Within r2SCAN+rVV10, yttrium zinc indium selenide (YZnInSe3) [Pnma, orthorhombic] is found to have a number of 4p electrons per selenium atom in filled states of 4.8 and a selenium 4p band centre (filled states only, valence band top at zero) of -2.71 eV.

Within r2SCAN+rVV10, cesium sodium aluminum antimonide (Cs2NaAlSb2) [Ibam, orthorhombic] is found to have a number of 5p electrons per cesium atom in filled states of 5.9, a cesium 5p band centre (filled states only, valence band top at zero) of -9.57 eV, a number of 3p electrons per aluminum atom in filled states of 2.0, a number of 5s electrons per antimony atom in filled states of 1.6, an antimony 5s band centre (filled states only, valence band top at zero) of -8.23 eV and a number of 5p electrons per antimony atom in filled states of 4.3.

intermetallic Nb4FeNi [P4/mcc, tetragonal] was studied in DFT (r2SCAN), where its number of 4d electrons per niobium atom in filled states equals 4.3, its mean energy of the filled niobium 4d states measured from the Fermi level equals -2.11 eV, its number of 3d electrons per iron atom in filled states equals 6.7, its mean energy of the filled iron 3d states measured from the Fermi level equals -2.51 eV, its number of 3d electrons per nickel atom in filled states equals 8.7 and its mean energy of the filled nickel 3d states measured from the Fermi level equals -2.75 eV.

Within r2SCAN+rVV10, rubidium potassium gallium bromide (Rb2KGaBr4) [P2/m, monoclinic] is found to have a number of 4p electrons per rubidium atom in filled states of 6.0, a rubidium 4p band centre (filled states only, valence band top at zero) of -9.79 eV, a number of 3p electrons per potassium atom in filled states of 6.0, a potassium 3p band centre (filled states only, valence band top at zero) of -12.37 eV, a number of 4s electrons per gallium atom in filled states of 1.9 and a gallium 4s band centre (filled states only, valence band top at zero) of -2.76 eV.

Cu2PdTe2Se [C2/m] was studied in DFT (r2SCAN), where its number of 5p electrons per tellurium atom in filled states equals 4.3, its mean energy of the filled tellurium 5p states measured from the Fermi level equals -3.22 eV, its number of 4p electrons per selenium atom in filled states equals 4.6 and its mean energy of the filled selenium 4p states measured from the Fermi level equals -3.28 eV.

Within r2SCAN+rVV10, potassium uranium zirconium sulfide (K2UZrS6) [P2_1/c, monoclinic] is found to have a number of 3p electrons per potassium atom in filled states of 6.0, a potassium 3p band centre (filled states only, valence band top at zero) of -12.82 eV, a number of 6d electrons per uranium atom in filled states of 3.0, a number of 5f electrons per uranium atom in filled states of 2.8, a uranium 5f band centre (filled states only, valence band top at zero) of -1.59 eV and a number of 4d electrons per zirconium atom in filled states of 2.6.

URhGa [P-62m] was studied in DFT (r2SCAN), where its number of 6d electrons per uranium atom in filled states equals 2.7, its mean energy of the filled uranium 6d states measured from the Fermi level equals -2.79 eV, its number of 5f electrons per uranium atom in filled states equals 2.9, its mean energy of the filled uranium 5f states measured from the Fermi level equals -0.84 eV, its number of 4d electrons per rhodium atom in filled states equals 8.1 and its mean energy of the filled rhodium 4d states measured from the Fermi level equals -3.05 eV.

dysprosium zinc germanide (Dy4Zn5Ge6) [Cmc2_1, orthorhombic] was studied in DFT (r2SCAN), where its number of 5d electrons per dysprosium atom in filled states equals 2.3, its mean energy of the filled dysprosium 5d states measured from the Fermi level equals -3.15 eV, its number of 3d electrons per zinc atom in filled states equals 9.9, its mean energy of the filled zinc 3d states measured from the Fermi level equals -8.06 eV, its number of 4s electrons per germanium atom in filled states equals 1.5 and its mean energy of the filled germanium 4s states measured from the Fermi level equals -9.20 eV.

intermetallic La2Mg4IrAg [Amm2, orthorhombic] was studied in DFT (r2SCAN), where its number of 4d electrons per silver atom in filled states equals 9.8 and its mean energy of the filled silver 4d states measured from the Fermi level equals -5.60 eV.

B2 TlYb was studied in DFT (r2SCAN), where its number of 6p electrons per thallium atom in filled states equals 2.0 and its mean energy of the filled thallium 6p states measured from the Fermi level equals -1.80 eV.

Within r2SCAN+U, Cu2NiMn3P6O24 [P1, triclinic] is found to have a number of 3p electrons per phosphorus atom in filled states of 1.0, a phosphorus 3p band centre (filled states only, valence band top at zero) of -5.61 eV, a number of 2p electrons per oxygen atom in filled states of 5.0 and an oxygen 2p band centre (filled states only, valence band top at zero) of -3.48 eV.

intermetallic BaCu2Zn [Pmmn, orthorhombic] was studied in DFT (r2SCAN), where its number of 5p electrons per barium atom in filled states equals 6.0, its mean energy of the filled barium 5p states measured from the Fermi level equals -14.22 eV, its number of 3d electrons per copper atom in filled states equals 9.8, its mean energy of the filled copper 3d states measured from the Fermi level equals -3.16 eV, its number of 3d electrons per zinc atom in filled states equals 10 and its mean energy of the filled zinc 3d states measured from the Fermi level equals -7.43 eV.

Within DFT (r2SCAN), intermetallic MnNiPdPt [Pmmm, orthorhombic] is found to have a number of 3d electrons per manganese atom in filled states of 5.5, a mean energy of the filled manganese 3d states measured from the Fermi level of -2.70 eV, a number of 3d electrons per nickel atom in filled states of 8.8, a mean energy of the filled nickel 3d states measured from the Fermi level of -1.74 eV, a number of 4d electrons per palladium atom in filled states of 9.3 and a mean energy of the filled palladium 4d states measured from the Fermi level of -3.25 eV.

Within DFT (r2SCAN), niobium germanide (Nb3Ge) [I-4, tetragonal] is found to have a number of 4d electrons per niobium atom in filled states of 4.2, a mean energy of the filled niobium 4d states measured from the Fermi level of -2.01 eV, a number of 4s electrons per germanium atom in filled states of 1.2, a mean energy of the filled germanium 4s states measured from the Fermi level of -9.50 eV, a number of 4p electrons per germanium atom in filled states of 2.9 and a mean energy of the filled germanium 4p states measured from the Fermi level of -3.45 eV.

copper manganese oxide (CuMn4O8) [C2/m, monoclinic] was studied in r2SCAN+U, where its number of 3d electrons per copper atom in filled states equals 9.2, its copper 3d band centre (filled states only, valence band top at zero) equals -3.76 eV, its number of 3d electrons per manganese atom in filled states equals 4.8, its manganese 3d band centre (filled states only, valence band top at zero) equals -4.29 eV, its number of 2p electrons per oxygen atom in filled states equals 5.0 and its oxygen 2p band centre (filled states only, valence band top at zero) equals -3.78 eV.

manganese molybdenum chloride (MnMo2Cl10) [P-1, triclinic] was studied in r2SCAN+U+rVV10, where its number of 3d electrons per manganese atom in filled states equals 5.1, its manganese 3d band centre (filled states only, valence band top at zero) equals -3.38 eV, its number of 4d electrons per molybdenum atom in filled states equals 4.5, its number of 3p electrons per chlorine atom in filled states equals 5.4 and its chlorine 3p band centre (filled states only, valence band top at zero) equals -2.72 eV.

Within DFT (r2SCAN), RhIrZn4Ge2 [P-6m2] is found to have a number of 4d electrons per rhodium atom in filled states of 8.6, a mean energy of the filled rhodium 4d states measured from the Fermi level of -3.10 eV, a number of 5d electrons per iridium atom in filled states of 8.3, a mean energy of the filled iridium 5d states measured from the Fermi level of -3.37 eV, a number of 3d electrons per zinc atom in filled states of 10 and a mean energy of the filled zinc 3d states measured from the Fermi level of -7.52 eV.

Rh2ZnB2 [I4/mmm] was studied in DFT (r2SCAN), where its number of 4d electrons per rhodium atom in filled states equals 8.3, its mean energy of the filled rhodium 4d states measured from the Fermi level equals -3.68 eV, its number of 3d electrons per zinc atom in filled states equals 10, its mean energy of the filled zinc 3d states measured from the Fermi level equals -7.49 eV, its number of 2p electrons per boron atom in filled states equals 2.3 and its mean energy of the filled boron 2p states measured from the Fermi level equals -5.31 eV.

vanadium nickel antimonide (VNi12Sb3) [P4/mmm, tetragonal] was studied in DFT (r2SCAN), where its number of 3d electrons per vanadium atom in filled states equals 3.9, its mean energy of the filled vanadium 3d states measured from the Fermi level equals -2.97 eV, its number of 3d electrons per nickel atom in filled states equals 8.9, its mean energy of the filled nickel 3d states measured from the Fermi level equals -2.18 eV, its number of 5s electrons per antimony atom in filled states equals 1.6 and its mean energy of the filled antimony 5s states measured from the Fermi level equals -11.13 eV.

Within r2SCAN+rVV10, C10H18N2O6 [P2_1, monoclinic] is found to have a number of 2p electrons per carbon atom in filled states of 2.6, a carbon 2p band centre (filled states only, valence band top at zero) of -4.68 eV, a number of 1s electrons per hydrogen atom in filled states of 0.6, a hydrogen 1s band centre (filled states only, valence band top at zero) of -5.45 eV, a number of 2p electrons per oxygen atom in filled states of 4.7 and an oxygen 2p band centre (filled states only, valence band top at zero) of -2.75 eV.

Within r2SCAN+rVV10, cesium potassium calcium chloride (Cs2KCa2Cl7) [I4/mmm, tetragonal] is found to have a number of 5p electrons per cesium atom in filled states of 6.0, a cesium 5p band centre (filled states only, valence band top at zero) of -5.96 eV, a number of 3p electrons per potassium atom in filled states of 6.0, a potassium 3p band centre (filled states only, valence band top at zero) of -11.81 eV, a number of 3p electrons per chlorine atom in filled states of 5.8 and a chlorine 3p band centre (filled states only, valence band top at zero) of -0.93 eV.

Within DFT (r2SCAN), intermetallic Mg3Ga2 [R-3c, rhombohedral] is found to have a number of 4s electrons per gallium atom in filled states of 1.5, a mean energy of the filled gallium 4s states measured from the Fermi level of -6.39 eV, a number of 4p electrons per gallium atom in filled states of 3.3 and a mean energy of the filled gallium 4p states measured from the Fermi level of -2.68 eV.

Within r2SCAN+rVV10, C16H18BrNO2 [P2_1, monoclinic] is found to have a number of 2p electrons per nitrogen atom in filled states of 4.0, a nitrogen 2p band centre (filled states only, valence band top at zero) of -7.06 eV, a number of 4p electrons per bromine atom in filled states of 5.0 and a bromine 4p band centre (filled states only, valence band top at zero) of -2.10 eV.

intermetallic Sc2Rh4GaSn [R-3m, rhombohedral] was studied in DFT (r2SCAN), where its number of 3d electrons per scandium atom in filled states equals 1.8, its mean energy of the filled scandium 3d states measured from the Fermi level equals -3.07 eV, its number of 4d electrons per rhodium atom in filled states equals 8.4, its mean energy of the filled rhodium 4d states measured from the Fermi level equals -3.08 eV, its number of 4s electrons per gallium atom in filled states equals 1.2 and its mean energy of the filled gallium 4s states measured from the Fermi level equals -7.59 eV.